Simulation summary

Compound, Symmetry, Theory, Result
calcium gallium germanide (Ca₂GaGe), P2₁/m, DFT (r2SCAN), nearest-neighbour bond length d(Ga–Ge) 2.58 Å; nearest-neighbour bond length d(Ca–Ge) 3.12 Å
Sr10Nb5O14N5, C2/m, DFT (r2SCAN), nearest-neighbour bond length d(Nb–O) 1.95 Å; nearest-neighbour bond length d(Nb–N) 2.00 Å; nearest-neighbour bond length d(Sr–O) 2.45 Å